DFT results

Formula & System & Theory & Remark & Result \\
\hline
a-InGaZnO$_{4}$ (cooling rate 3 K/ps) & Ga atom (with a share of the trapped electrons; neighbours O at 1.89, 1.89 and 1.99 Å; nearest metal Zn at 2.50 Å; 1.43 Å from the defect) at an O vacancy holding one H (charge -1; as H on metal; the missing O was bonded to 2 Ga and 1 Zn; nearest metals Zn at 1.4 Å, Ga at 1.4 Å, Ga at 2.0 Å, Zn at 3.4 Å and Zn at 3.7 Å) & LAK on r²SCAN geometries & such values missed their lab check; a learned potential made the glass; it may ionize in a larger cell; metals trap two of the electrons, and in HSE06 such forms are almost never as stable as charge +1 & C_Q(⁷¹Ga) -25.1 MHz; EFG tensor asymmetry 0.70 \\
loss of one H atom from adsorbed HCHO to the surface, forming HCO* and H*, on Si-terminated NiSi$_{2}$(111) & - & harmonic transition-state theory on r²SCAN+rVV10//rev-vdW-DF2 & the same calculation in rev-vdW-DF2 missed its lab check on barriers & log10 k$_{fwd}$ (s⁻¹) at 200 °C -0.2; log10 k$_{fwd}$ (s⁻¹) at 300 °C 2.1; log10 k$_{fwd}$ (s⁻¹) at 400 °C 3.7; log10 of the reverse rate constant in s⁻¹ at 300 °C, per site at unit coverages 5.7; log10 of the reactive sticking coefficient at 300 °C -1.6 \\
α-cristobalite SiO$_{2}$(101) surface with 4.9 single silanol groups per nm² & C atom (in C6H15HfO3; bonded to H, O and 2 C; one of 2 alike) of the adsorbed product of the step O-Hf(OiPr)3* + H2O → O-Hf(OH)(OiPr)2* + iPrOH (earlier: Hf(OiPr)4 monomer binds at O-H and loses OiPr as iPrOH), adsorbed at an areal density of 0.61/nm² & r²SCAN ΔSCF on r²SCAN+rVV10 geometries & not checked against measurements; the product may have lower forms & core-level C 1s binding-energy shift (relative to C bonded to H, O and 2 C in gaseous Hf(OiPr)4) 0.23 eV; initial-state part of the C 1s shift (relative to C bonded to H, O and 2 C in gaseous Hf(OiPr)4) 0.69 eV; final-state (screening) part of the C 1s shift (relative to C bonded to H, O and 2 C in gaseous Hf(OiPr)4) -0.46 eV \\
the aqueous cleavage of the Si-H bond of SiH(GeH3)2-H (a cluster model of SiGe) by HF2⁻ & 3 further explicit waters, etchant at 1 mol/L, associative path & PBE0-D3(BJ)/SMD//B3LYP-D4 & this method missed its lab check & ΔG‡ at 25 °C (maximum rise in G from the reactants or any prior minimum) 80.0 kJ/mol; log10 of the Eyring rate constant per bond (s⁻¹) at 25 °C and 1 M etchant -1.2 \\
Al(CH$_{3}$)$_{2}$Cl + CH$_{3}$OH → Al(CH$_{3}$O)(CH$_{3}$)Cl + CH$_{4}$ (gas-phase protonolysis) & - & transition-state theory with Eckart tunneling on PBE0-D3(BJ)//ωB97X-D3(BJ) & the same calculation in ωB97M-V missed its lab check on rates; overstated, as the saddle lies below the reactants & base-10 logarithm of the limiting high-pressure rate constant k$_{∞}$ in cm³ molecule⁻¹ s⁻¹ at 100 °C -10.9; base-10 logarithm of the limiting high-pressure rate constant k$_{∞}$ in cm³ molecule⁻¹ s⁻¹ at 200 °C -11.6; base-10 logarithm of the limiting high-pressure rate constant k$_{∞}$ in cm³ molecule⁻¹ s⁻¹ at 300 °C -12.0; base-10 logarithm of the limiting high-pressure rate constant k$_{∞}$ in cm³ molecule⁻¹ s⁻¹ at 400 °C -12.3 \\
c-Si & defect pair of a C interstitial defect and an O interstitial defect, lowest-energy configuration for each charge state & DFT-r2SCAN & - & minimum principal component of the elastic dipole tensor for q = 0 (positive = expansive) -1.7 eV; P$_{2}$ (q = 0), elastic dipole tensor eigenvalue with P$_{1}$ ≤ P$_{2}$ ≤ P$_{3}$ (positive for expansion) 5.9 eV; elastic dipole tensor, max. principal value (q = 0, > 0 for expansion) 23.4 eV \\
self-trapped holes (a peroxide at charge +2) in amorphous In-Ga oxide (In:Ga = 1:2) & - & HISS & a learned potential made the glass; not checked against measurements, and a related check on crystals missed & s.d. of the (+2/0) transition energy level across sites at the valence band maximum (VBM) 0.20 eV; σ[ε(+2/0) − E$_{v}$] across sites at the VBM 0.14 eV \\
gaseous [V(nPr)4]2 & - & ωB97M-V//PBE0-D3(BJ) & spin-contaminated; a ground state's spin is unsure & singlet–triplet splitting, E$_{T}$ − E$_{S}$ 0.0 kJ/mol \\
β-Si$_{3}$N$_{4}$ & defect pair of a B-on-Si substitution and a C-on-N substitution, charge +2, C1 symmetry, local vibrational mode: the highest of 3, mainly a stretch of N-C & DFT-r2SCAN & - & fraction of the mode's kinetic energy localized on the defect's C atom 0.56; squared amplitude of the normalised mass-weighted eigenvector on one N atom at a distance of 1.34 Å from the defect C 0.42; angle between the c axis and the displacement of the defect C atom 1 deg \\
gaseous WCl3(NH2) & name: amidotrichlorotungsten & ωB97X-D3(BJ) & - & min. W-Cl distance (centre to ligand) 2.266 angstrom; longest center-to-ligand W–Cl distance 2.274 angstrom; internuclear separation R(W–N) 1.912 angstrom; minimum Cl-W-Cl angle 107 deg; ∠(Cl–W–Cl)_max 116 deg; Cl-W-N bond angle (min.) 95 deg \\
Ga$_{2}$O$_{3}$ in the amorphous state & O atom (neighbours Ga at 1.84 Å (which has 4 O), Ga at 1.84 Å (4 O), Ga at 2.00 Å (5 O)), sample 4, generated by quenching, no defect introduced, smeared by 1 eV, energy axis anchored to the peak position measured for ZnO & LAK with a full core hole on r²SCAN geometries & such values missed their lab check; a learned potential made the glass & X-ray absorption onset E$_{onset}$ at the O K edge (0.25 Mb criterion) 532.74 eV; spectral centroid E$_{c}$ of the oxygen K-edge absorption in the range 528 to 548 eV 538.87 eV; location of the 1st of 3 maxima in the O K-edge absorption cross-section 534.3 eV; absorption peak position E$_{peak}$ at the O K edge (peak 2 of 3) 536.0 eV; E$_{peak}$ (O K-edge absorption, peak 3 of 3) 539.3 eV \\
ZB GaAs & P-on-As substitution, electrically neutral, 1x10^20 defects/cc & PBEsol (partly with r²SCAN force constants) + T-matrix and Boltzmann transport & the same calculation in r2SCAN missed its lab check & mode-averaged phonon-defect scattering rate at 0.5 THz with only the interatomic force constants (IFCs) perturbed 0.00060 ns⁻¹; mode-averaged phonon-defect scattering rate at 1 THz with only the interatomic force constants (IFCs) perturbed 0.013 ns⁻¹; mode-averaged phonon-defect scattering rate at 1.5 THz with only the interatomic force constants (IFCs) perturbed 0.15 ns⁻¹; mode-averaged phonon-defect scattering rate at 2 THz with only the interatomic force constants (IFCs) perturbed 2.0 ns⁻¹; mode-averaged phonon-defect scattering rate at 3 THz with only the interatomic force constants (IFCs) perturbed 7.4 ns⁻¹; mode-averaged phonon-defect scattering rate at 4 THz with only the interatomic force constants (IFCs) perturbed 0.071 ns⁻¹ \\